Simulation summary

barium yttrium tantalate (Fm-3m, No. 225)
functional: r²SCAN
m_e* (DOS): 2.5 m0
electron effective density of states (Nc) at 300 K: 9.7e+19 cm⁻³
energy distance from the lowest conduction band to the next: 0.00 eV
effective mass (holes): 2.2 m0
hole DOS mass m_dh: 7.2 m0
effective valence band density of states (300 K): 4.9e+20 cm⁻³

Tl5SbSe4 (C2/m, No. 12)
functional: r2SCAN+rVV10
m_e* (DOS): 0.69 m0
electron effective density of states (Nc) at 300 K: 1.4e+19 cm⁻³
energy distance from the lowest conduction band to the next: 0.92 eV
effective mass (holes): 0.28 m0
hole DOS mass m_dh: 0.86 m0
effective valence band density of states (300 K): 2e+19 cm⁻³

strontium zinc oxysulfide (Pnma, No. 62)
functional: r²SCAN
m_e* (DOS): 0.30 m0
electron effective density of states (Nc) at 300 K: 4.1e+18 cm⁻³
energy distance from the lowest conduction band to the next: 0.83 eV
effective mass (holes): 1.3 m0
hole DOS mass m_dh: 1.9 m0
effective valence band density of states (300 K): 6.5e+19 cm⁻³

TiIn2KCl6 (P-1, No. 2)
functional: r2SCAN+U+rVV10
m_e* (DOS): 3.4 m0
electron effective density of states (Nc) at 300 K: 1.6e+20 cm⁻³
ΔE to next CB (same spin): 0.00 eV
E_CBM(opposite spin) − E_CBM: 0.61 eV
effective mass (holes): 2.3 m0
hole DOS mass m_dh: 2.1 m0